Relaxed structures from a DFT study of CoCp2 adsorbed on Si(110), with one H on each top Si atom

They can include metastable forms and reference structures, such as a clean host or a free molecule. Learned potentials proposed many of the starting structures, and made any amorphous part.

A slab (C10CoH34Si60, net moment 1 μB), relaxed in r2SCAN+rVV10 with the first 24 atoms held:
105
Lattice="11.531 0 0 0 10.8715 0 0 0 31" pbc="T T F"
H 0 0.874 5
H 3.844 0.874 5
H 7.687 0.874 5
H 1.922 3.203 5
H 5.766 3.203 5
H 9.609 3.203 5
H 0 6.309 5
H 3.844 6.309 5
H 7.687 6.309 5
H 1.922 8.639 5
H 5.766 8.639 5
H 9.609 8.639 5
Si 0 0 6.214
Si 3.844 0 6.214
Si 7.687 0 6.214
Si 1.922 4.077 6.214
Si 5.766 4.077 6.214
Si 9.609 4.077 6.214
Si 0 5.436 6.214
Si 3.844 5.436 6.214
Si 7.687 5.436 6.214
Si 1.922 9.513 6.214
Si 5.766 9.513 6.214
Si 9.609 9.513 6.214
Si 0 1.359 8.13
Si 3.843 1.358 8.129
Si 7.688 1.358 8.129
Si 1.922 2.718 8.13
Si 5.765 2.716 8.123
Si 9.609 2.718 8.129
Si 0 6.795 8.129
Si 3.843 6.797 8.128
Si 7.688 6.797 8.127
Si 1.921 8.155 8.129
Si 5.765 8.154 8.13
Si 9.61 8.155 8.129
Si 0 -0.001 10.049
Si 3.844 0 10.05
Si 7.687 0 10.05
Si 1.922 4.078 10.049
Si 5.765 4.08 10.034
Si 9.609 4.078 10.049
Si 0 5.436 10.05
Si 3.844 5.437 10.045
Si 7.687 5.436 10.044
Si 9.608 9.512 10.05
Si 1.922 9.512 10.05
Si 5.765 9.511 10.051
Si 0 1.361 11.968
Si 3.849 1.365 11.965
Si 7.681 1.365 11.965
Si 1.923 2.718 11.97
Si 5.765 2.735 11.955
Si 9.607 2.718 11.969
Si 0 6.795 11.971
Si 3.844 6.786 11.971
Si 7.686 6.786 11.969
Si 5.765 8.149 11.971
Si 1.925 8.151 11.97
Si 9.606 8.15 11.969
Si 1.923 4.084 13.883
Si 5.765 4.069 13.888
Si 9.606 4.084 13.882
Si -0.001 5.424 13.881
Si 3.849 5.42 13.886
Si 7.681 5.42 13.884
Si 1.925 9.525 13.876
Si 5.766 9.523 13.879
Si 9.605 9.524 13.876
Si 0 10.863 13.876
Si 3.847 10.87 13.878
Si 7.684 10.87 13.877
H 5.765 3.104 15.023
H 3.848 0.87 15.094
H 7.684 0.871 15.093
H 11.53 0.863 15.092
H 1.919 3.208 15.096
H 9.61 3.208 15.095
H 3.833 6.314 15.084
H 7.701 6.32 15.078
H 11.529 6.297 15.096
H 1.927 8.655 15.094
H 5.766 8.653 15.097
H 9.604 8.656 15.094
H 5.798 6.058 17.064
C 5.804 4.991 17.223
C 4.67 4.165 17.444
C 6.95 4.173 17.409
H 3.639 4.49 17.429
H 7.978 4.503 17.365
C 5.113 2.808 17.616
C 6.52 2.813 17.597
H 7.167 1.961 17.737
H 4.476 1.952 17.775
Co 5.836 4.062 19.136
H 5.827 6.606 20.458
H 8.018 5.05 20.602
C 5.845 5.545 20.648
C 4.717 4.687 20.742
C 6.996 4.719 20.702
H 3.683 4.992 20.68
C 5.176 3.348 20.997
C 6.581 3.366 20.968
H 4.548 2.481 21.13
H 7.236 2.516 21.077

A slab (C10CoH34Si60, net moment 1 μB), relaxed in r2SCAN+rVV10 with the first 24 atoms held:
105
Lattice="11.531 0 0 0 10.8715 0 0 0 31" pbc="T T F"
H 0 0.874 5
H 3.844 0.874 5
H 7.687 0.874 5
H 1.922 3.203 5
H 5.766 3.203 5
H 9.609 3.203 5
H 0 6.309 5
H 3.844 6.309 5
H 7.687 6.309 5
H 1.922 8.639 5
H 5.766 8.639 5
H 9.609 8.639 5
Si 0 0 6.214
Si 3.844 0 6.214
Si 7.687 0 6.214
Si 1.922 4.077 6.214
Si 5.766 4.077 6.214
Si 9.609 4.077 6.214
Si 0 5.436 6.214
Si 3.844 5.436 6.214
Si 7.687 5.436 6.214
Si 1.922 9.513 6.214
Si 5.766 9.513 6.214
Si 9.609 9.513 6.214
Si 0 1.358 8.129
Si 3.843 1.358 8.129
Si 7.688 1.358 8.129
Si 1.922 2.718 8.13
Si 5.766 2.716 8.123
Si 9.61 2.717 8.13
Si 0 6.795 8.129
Si 3.843 6.797 8.128
Si 7.688 6.797 8.127
Si 1.921 8.155 8.129
Si 5.766 8.154 8.13
Si 9.61 8.155 8.129
Si 0 -0.001 10.049
Si 3.844 0 10.05
Si 7.687 0 10.05
Si 1.922 4.078 10.049
Si 5.766 4.08 10.034
Si 9.609 4.078 10.049
Si 0 5.436 10.05
Si 3.844 5.437 10.045
Si 7.687 5.436 10.043
Si 9.609 9.512 10.05
Si 1.923 9.512 10.05
Si 5.766 9.511 10.051
Si 0 1.361 11.968
Si 3.85 1.365 11.965
Si 7.681 1.365 11.965
Si 1.924 2.718 11.969
Si 5.766 2.735 11.955
Si 9.607 2.718 11.97
Si 0 6.795 11.971
Si 3.845 6.786 11.972
Si 7.687 6.787 11.968
Si 5.766 8.149 11.97
Si 1.926 8.15 11.97
Si 9.606 8.151 11.969
Si 1.924 4.083 13.882
Si 5.767 4.07 13.888
Si 9.607 4.085 13.882
Si 0 5.425 13.88
Si 3.85 5.418 13.886
Si 7.682 5.422 13.882
Si 1.926 9.525 13.876
Si 5.766 9.522 13.878
Si 9.606 9.524 13.876
Si 0 10.863 13.876
Si 3.847 10.87 13.877
Si 7.684 10.87 13.877
H 5.769 3.104 15.023
H 0 0.863 15.092
H 3.848 0.87 15.094
H 7.683 0.87 15.093
H 1.919 3.207 15.095
H 9.61 3.209 15.096
H 0.001 6.298 15.096
H 3.832 6.311 15.085
H 7.7 6.323 15.075
H 1.927 8.656 15.094
H 5.766 8.652 15.097
H 9.604 8.655 15.094
H 5.743 6.054 17.069
C 5.802 4.988 17.227
H 7.996 4.603 17.332
C 6.986 4.226 17.392
C 4.709 4.11 17.466
H 3.665 4.387 17.466
C 5.216 2.775 17.624
C 6.621 2.849 17.593
H 7.309 2.028 17.724
H 4.624 1.889 17.791
Co 5.903 4.063 19.139
H 7.953 5.389 20.547
H 5.539 6.575 20.47
C 6.998 4.902 20.677
C 5.733 5.53 20.654
C 4.755 4.5 20.78
H 3.685 4.64 20.751
C 6.806 3.496 20.931
H 7.591 2.76 21.013
C 5.424 3.255 21.028
H 4.947 2.3 21.181

A slab (C10CoH34Si60, net moment 1 μB), relaxed in r2SCAN+rVV10 with the first 24 atoms held:
105
Lattice="11.531 0 0 0 10.8715 0 0 0 31" pbc="T T F"
H 0 0.874 5
H 3.844 0.874 5
H 7.687 0.874 5
H 1.922 3.203 5
H 5.766 3.203 5
H 9.609 3.203 5
H 0 6.309 5
H 3.844 6.309 5
H 7.687 6.309 5
H 1.922 8.639 5
H 5.766 8.639 5
H 9.609 8.639 5
Si 0 0 6.214
Si 3.844 0 6.214
Si 7.687 0 6.214
Si 1.922 4.077 6.214
Si 5.766 4.077 6.214
Si 9.609 4.077 6.214
Si 0 5.436 6.214
Si 3.844 5.436 6.214
Si 7.687 5.436 6.214
Si 1.922 9.513 6.214
Si 5.766 9.513 6.214
Si 9.609 9.513 6.214
Si 0 1.358 8.129
Si 3.844 1.358 8.13
Si 7.687 1.358 8.129
Si 1.922 2.717 8.13
Si 5.765 2.718 8.13
Si 9.609 2.715 8.123
Si 0.001 6.797 8.127
Si 3.844 6.795 8.13
Si 7.686 6.796 8.128
Si 1.922 8.154 8.129
Si 5.765 8.154 8.129
Si 9.609 8.154 8.129
Si 0 -0.001 10.049
Si 3.844 -0.001 10.049
Si 7.687 -0.001 10.049
Si 1.921 4.077 10.049
Si 5.765 4.077 10.049
Si 9.609 4.079 10.033
Si 0 5.436 10.043
Si 3.843 5.436 10.05
Si 7.687 5.436 10.045
Si 1.922 9.512 10.05
Si 5.766 9.511 10.05
Si 9.609 9.511 10.051
Si 3.842 1.361 11.968
Si 7.692 1.364 11.965
Si 11.525 1.364 11.965
Si 1.919 2.719 11.97
Si 5.766 2.718 11.969
Si 9.608 2.731 11.951
Si 0 6.786 11.969
Si 3.843 6.795 11.971
Si 7.689 6.787 11.971
Si 9.61 8.148 11.97
Si 1.918 8.151 11.969
Si 5.768 8.15 11.97
Si 1.919 4.084 13.885
Si 5.766 4.082 13.883
Si 9.609 4.067 13.881
Si 3.843 5.424 13.881
Si 7.692 5.417 13.883
Si 11.523 5.419 13.884
Si 1.917 9.524 13.876
Si 5.768 9.524 13.877
Si 9.608 9.522 13.878
Si 3.843 10.862 13.877
Si 7.689 10.869 13.878
Si 11.527 10.87 13.878
H 9.589 3.115 15.026
H 3.843 0.862 15.093
H 7.692 0.87 15.094
H 11.526 0.87 15.094
H 1.923 3.207 15.098
H 5.761 3.205 15.096
H 0.003 6.322 15.075
H 3.844 6.298 15.096
H 7.681 6.309 15.084
H 1.915 8.654 15.094
H 5.77 8.654 15.094
H 9.608 8.652 15.096
H 9.559 6.085 17.11
H 0.255 4.589 17.318
C 9.6 5.019 17.276
C 8.458 4.151 17.43
C 10.769 4.233 17.368
H 7.425 4.464 17.396
C 8.927 2.835 17.618
C 10.355 2.898 17.669
H 8.322 1.956 17.782
H 11.015 2.06 17.837
Co 9.626 4.121 19.147
H 9.409 6.652 20.376
C 9.525 5.601 20.591
H 7.394 4.897 20.709
H 0.204 5.332 20.666
C 8.445 4.662 20.773
C 10.746 4.914 20.76
C 10.427 3.534 20.941
C 9.003 3.396 21.029
H 11.142 2.733 21.052
H 8.463 2.474 21.18

A slab (C10CoH34Si60, net moment 1 μB), relaxed in r2SCAN+rVV10 with the first 24 atoms held:
105
Lattice="11.531 0 0 0 10.8715 0 0 0 31" pbc="T T F"
H 0 0.874 5
H 3.844 0.874 5
H 7.687 0.874 5
H 1.922 3.203 5
H 5.766 3.203 5
H 9.609 3.203 5
H 0 6.309 5
H 3.844 6.309 5
H 7.687 6.309 5
H 1.922 8.639 5
H 5.766 8.639 5
H 9.609 8.639 5
Si 0 0 6.214
Si 3.844 0 6.214
Si 7.687 0 6.214
Si 1.922 4.077 6.214
Si 5.766 4.077 6.214
Si 9.609 4.077 6.214
Si 0 5.436 6.214
Si 3.844 5.436 6.214
Si 7.687 5.436 6.214
Si 1.922 9.513 6.214
Si 5.766 9.513 6.214
Si 9.609 9.513 6.214
Si 0 1.359 8.128
Si 3.844 1.359 8.13
Si 7.688 1.359 8.129
Si 1.922 2.716 8.127
Si 5.766 2.717 8.129
Si 9.61 2.717 8.128
Si 0 6.796 8.128
Si 3.844 6.796 8.127
Si 7.688 6.795 8.129
Si 1.922 8.154 8.129
Si 5.766 8.154 8.128
Si 9.609 8.154 8.129
Si 0.001 0 10.048
Si 7.688 0.001 10.048
Si 1.923 4.076 10.044
Si 5.766 4.076 10.049
Si 9.611 4.076 10.047
Si 0.001 5.435 10.046
Si 3.845 5.435 10.043
Si 7.688 5.435 10.047
Si 1.923 9.514 10.048
Si 5.766 9.513 10.046
Si 9.61 9.514 10.048
Si 3.845 0.001 10.05
Si 0.002 1.358 11.968
Si 3.845 1.357 11.974
Si 7.689 1.36 11.969
Si 1.923 2.717 11.963
Si 5.766 2.719 11.972
Si 9.611 2.717 11.967
Si 0.001 6.795 11.964
Si 3.845 6.794 11.96
Si 7.689 6.796 11.964
Si 1.923 8.153 11.966
Si 5.767 8.153 11.963
Si 9.611 8.155 11.967
Si 1.921 4.082 13.875
Si 5.767 4.092 13.882
Si 9.611 4.082 13.878
Si 0 5.427 13.874
Si 3.84 5.431 13.871
Si 7.693 5.43 13.875
Si 1.923 9.518 13.878
Si 5.772 9.518 13.875
Si 9.612 9.521 13.88
Si 0.003 10.863 13.88
Si 3.848 10.858 13.887
Si 7.691 10.864 13.878
H 0.006 0.864 15.094
H 3.847 0.858 15.103
H 7.687 0.865 15.093
H 1.919 3.2 15.081
H 5.77 3.219 15.097
H 9.61 3.212 15.094
H 3.832 6.316 15.075
H 7.705 6.309 15.086
H 11.526 6.306 15.084
H 1.913 8.636 15.088
H 5.788 8.638 15.082
H 9.611 8.647 15.093
H 1.782 5.646 16.7
H 5.893 6.612 16.691
H 3.781 8.286 16.726
H 3.9 3.97 16.757
C 3.378 4.355 17.621
C 2.243 5.244 17.59
C 5.43 7.018 17.578
C 4.303 7.918 17.596
Co 3.842 6.137 18.569
C 1.857 5.512 18.918
C 5.829 6.777 18.911
C 3.996 8.209 18.939
C 3.679 4.066 18.969
H 6.629 6.129 19.233
H 1.061 6.167 19.234
H 4.487 3.447 19.326
H 3.186 8.828 19.291
C 2.796 4.85 19.773
C 4.888 7.441 19.756
H 4.885 7.415 20.835
H 2.799 4.891 20.852

A slab (C10CoH34Si60, net moment 1 μB), relaxed in r2SCAN+rVV10 with the first 24 atoms held:
105
Lattice="11.531 0 0 0 10.8715 0 0 0 31" pbc="T T F"
H 0 0.874 5
H 3.844 0.874 5
H 7.687 0.874 5
H 1.922 3.203 5
H 5.766 3.203 5
H 9.609 3.203 5
H 0 6.309 5
H 3.844 6.309 5
H 7.687 6.309 5
H 1.922 8.639 5
H 5.766 8.639 5
H 9.609 8.639 5
Si 0 0 6.214
Si 3.844 0 6.214
Si 7.687 0 6.214
Si 1.922 4.077 6.214
Si 5.766 4.077 6.214
Si 9.609 4.077 6.214
Si 0 5.436 6.214
Si 3.844 5.436 6.214
Si 7.687 5.436 6.214
Si 1.922 9.513 6.214
Si 5.766 9.513 6.214
Si 9.609 9.513 6.214
Si 0 1.359 8.129
Si 3.844 1.359 8.13
Si 7.688 1.359 8.129
Si 1.922 2.717 8.126
Si 5.766 2.718 8.129
Si 9.61 2.718 8.129
Si 0 6.796 8.128
Si 3.845 6.796 8.127
Si 7.688 6.795 8.128
Si 1.923 8.154 8.129
Si 5.766 8.154 8.128
Si 9.609 8.154 8.129
Si 7.687 0.001 10.049
Si 1.923 4.077 10.043
Si 5.766 4.077 10.049
Si 9.611 4.077 10.047
Si 0.001 5.436 10.046
Si 3.845 5.435 10.043
Si 7.688 5.435 10.047
Si 1.924 9.513 10.048
Si 5.766 9.513 10.047
Si 9.609 9.514 10.047
Si 0.001 10.87 10.047
Si 3.846 0.001 10.05
Si 0.002 1.357 11.967
Si 3.846 1.359 11.972
Si 7.688 1.361 11.969
Si 1.923 2.717 11.96
Si 5.767 2.721 11.973
Si 9.612 2.717 11.966
Si 0.001 6.796 11.965
Si 3.845 6.792 11.962
Si 7.689 6.797 11.963
Si 1.925 8.153 11.967
Si 5.766 8.154 11.966
Si 9.611 8.156 11.967
Si 1.919 4.078 13.871
Si 5.768 4.094 13.884
Si 9.611 4.082 13.877
Si 0.001 5.426 13.873
Si 3.838 5.428 13.874
Si 7.694 5.431 13.874
Si 1.924 9.52 13.878
Si 5.77 9.519 13.877
Si 9.611 9.521 13.88
Si 0.003 10.864 13.88
Si 3.848 10.862 13.885
Si 7.69 10.864 13.879
H 0.006 0.866 15.093
H 3.846 0.864 15.1
H 7.687 0.865 15.093
H 1.913 3.194 15.076
H 5.776 3.217 15.097
H 9.61 3.213 15.093
H 0.001 6.302 15.087
H 3.824 6.313 15.078
H 7.712 6.312 15.082
H 1.919 8.64 15.09
H 5.781 8.644 15.089
H 9.61 8.646 15.093
H 5.929 6.539 16.607
H 3.867 3.781 16.698
H 1.805 5.522 16.769
H 3.776 8.147 16.8
C 5.494 6.915 17.52
C 3.382 4.164 17.582
C 2.309 5.095 17.624
C 4.344 7.745 17.626
Co 3.915 5.968 18.564
C 5.869 6.558 18.838
C 3.788 3.944 18.923
C 1.962 5.338 18.998
C 4.096 8.014 19.016
H 6.672 5.89 19.11
H 4.617 3.329 19.239
H 1.174 5.99 19.343
H 3.299 8.627 19.407
C 2.877 4.633 19.799
C 5.027 7.272 19.764
H 5.083 7.212 20.84
H 2.924 4.639 20.877

A slab (C10CoH34Si60, net moment 1 μB), relaxed in r2SCAN+rVV10 with the first 24 atoms held:
105
Lattice="11.531 0 0 0 10.8715 0 0 0 31" pbc="T T F"
H 0 0.874 5
H 3.844 0.874 5
H 7.687 0.874 5
H 1.922 3.203 5
H 5.766 3.203 5
H 9.609 3.203 5
H 0 6.309 5
H 3.844 6.309 5
H 7.687 6.309 5
H 1.922 8.639 5
H 5.766 8.639 5
H 9.609 8.639 5
Si 0 0 6.214
Si 3.844 0 6.214
Si 7.687 0 6.214
Si 1.922 4.077 6.214
Si 5.766 4.077 6.214
Si 9.609 4.077 6.214
Si 0 5.436 6.214
Si 3.844 5.436 6.214
Si 7.687 5.436 6.214
Si 1.922 9.513 6.214
Si 5.766 9.513 6.214
Si 9.609 9.513 6.214
Si 0 1.362 8.123
Si 3.844 1.36 8.13
Si 7.687 1.36 8.13
Si 1.922 2.719 8.129
Si 5.765 2.719 8.13
Si 9.609 2.719 8.129
Si 0 6.795 8.129
Si 3.845 6.795 8.129
Si 7.687 6.794 8.129
Si 1.923 8.152 8.127
Si 5.766 8.154 8.13
Si 9.608 8.152 8.127
Si 3.844 0 10.049
Si 7.688 0 10.049
Si 1.922 4.078 10.05
Si 5.766 4.078 10.049
Si 9.61 4.077 10.05
Si 3.843 5.437 10.05
Si 7.688 5.437 10.05
Si 1.922 9.512 10.044
Si 5.766 9.513 10.05
Si 9.609 9.512 10.044
Si 0 10.869 10.034
Si 0 5.438 10.051
Si 0.001 1.343 11.955
Si 3.842 1.359 11.97
Si 7.689 1.359 11.969
Si 1.917 2.713 11.966
Si 5.766 2.717 11.968
Si 9.616 2.712 11.965
Si -0.001 6.8 11.97
Si 3.841 6.798 11.969
Si 7.691 6.798 11.969
Si 1.921 8.161 11.969
Si 5.766 8.154 11.971
Si 9.61 8.163 11.97
Si 0.001 0.007 13.886
Si 1.919 4.08 13.878
Si 5.766 4.086 13.877
Si 9.613 4.079 13.877
Si 0 5.427 13.878
Si 3.84 5.425 13.876
Si 7.691 5.424 13.876
Si 1.917 9.527 13.883
Si 5.766 9.524 13.88
Si 9.616 9.53 13.884
Si 3.842 10.865 13.883
Si 7.689 10.866 13.882
H 0.023 0.966 15.026
H 3.846 0.869 15.097
H 7.685 0.87 15.096
H 1.916 3.208 15.094
H 5.766 3.215 15.092
H 9.614 3.207 15.094
H 0 6.297 15.096
H 3.839 6.295 15.094
H 7.694 6.293 15.094
H 1.931 8.631 15.08
H 9.597 8.631 15.078
H 5.766 8.651 15.096
H 11.453 8.854 17.07
C 11.503 9.919 17.238
H 2.176 10.294 17.402
H 9.367 10.527 17.372
C 1.169 10.685 17.436
C 10.412 10.794 17.407
C 0.815 1.185 17.599
C 10.934 1.243 17.654
H 1.497 2.006 17.752
H 10.339 2.128 17.819
Co 0.036 10.827 19.143
H 11.211 8.294 20.426
C 11.362 9.342 20.63
H 2.06 9.543 20.595
C 1.094 10.013 20.699
H 9.296 10.163 20.697
C 10.361 10.324 20.759
C 0.868 0.519 21.005
C 11.004 0.724 20.984
H 1.626 1.276 21.131
H 10.495 1.666 21.119

A slab (C10CoH34Si60, net moment 1 μB), relaxed in r2SCAN+rVV10 with the first 24 atoms held:
105
Lattice="11.531 0 0 0 10.8715 0 0 0 31" pbc="T T F"
H 0 0.874 5
H 3.844 0.874 5
H 7.687 0.874 5
H 1.922 3.203 5
H 5.766 3.203 5
H 9.609 3.203 5
H 0 6.309 5
H 3.844 6.309 5
H 7.687 6.309 5
H 1.922 8.639 5
H 5.766 8.639 5
H 9.609 8.639 5
Si 0 0 6.214
Si 3.844 0 6.214
Si 7.687 0 6.214
Si 1.922 4.077 6.214
Si 5.766 4.077 6.214
Si 9.609 4.077 6.214
Si 0 5.436 6.214
Si 3.844 5.436 6.214
Si 7.687 5.436 6.214
Si 1.922 9.513 6.214
Si 5.766 9.513 6.214
Si 9.609 9.513 6.214
Si 3.842 1.359 8.129
Si 7.686 1.359 8.129
Si 11.529 1.36 8.127
Si 1.921 2.718 8.13
Si 5.764 2.718 8.129
Si 9.607 2.718 8.129
Si -0.001 6.795 8.129
Si 3.842 6.795 8.128
Si 7.685 6.795 8.129
Si 1.921 8.153 8.127
Si 5.764 8.154 8.129
Si 9.608 8.153 8.128
Si 3.84 0.001 10.05
Si 7.685 0 10.047
Si 11.528 0.001 10.043
Si 5.762 4.076 10.049
Si 9.606 4.078 10.047
Si 3.841 5.436 10.047
Si 7.683 5.435 10.048
Si 11.529 5.435 10.047
Si 1.919 9.514 10.044
Si 5.763 9.514 10.048
Si 9.607 9.514 10.045
Si 1.92 4.077 10.05
Si 3.839 1.357 11.974
Si 7.684 1.36 11.967
Si 11.527 1.361 11.961
Si 1.918 2.72 11.974
Si 5.761 2.717 11.97
Si 9.605 2.72 11.967
Si 3.839 6.795 11.965
Si 7.683 6.794 11.967
Si 11.528 6.796 11.966
Si 1.918 8.157 11.962
Si 5.761 8.153 11.965
Si 9.605 8.154 11.964
Si 1.919 4.09 13.886
Si 5.761 4.085 13.879
Si 9.605 4.085 13.88
Si 3.843 5.431 13.877
Si 7.683 5.428 13.879
Si 11.525 5.43 13.877
Si 1.908 9.519 13.875
Si 5.764 9.518 13.876
Si 9.602 9.523 13.872
Si 3.837 10.855 13.884
Si 7.682 10.866 13.878
Si 11.522 10.869 13.871
H 3.841 0.859 15.098
H 7.682 0.865 15.094
H 11.514 0.88 15.077
H 1.916 3.216 15.101
H 5.759 3.213 15.093
H 9.608 3.213 15.094
H 3.853 6.307 15.088
H 7.683 6.303 15.093
H 11.514 6.312 15.087
H 1.893 8.634 15.079
H 5.777 8.638 15.086
H 9.6 8.643 15.083
H 3.93 8.384 16.645
H 1.796 6.746 16.727
H 11.305 9.434 16.745
H 1.883 0.245 16.754
C 3.463 7.981 17.531
C 2.344 7.129 17.574
C 0.276 9.836 17.613
C 1.376 10.713 17.617
Co 1.885 8.908 18.571
C 3.818 8.295 18.886
C 1.761 0.045 18.986
C 2.026 6.886 18.958
C 11.491 9.517 18.982
H 4.621 8.952 19.185
H 2.591 0.65 19.317
H 1.207 6.277 19.312
H 10.701 8.855 19.302
C 2.984 7.546 19.764
C 0.829 10.249 19.828
H 3.01 7.567 20.842
H 0.851 10.22 20.905
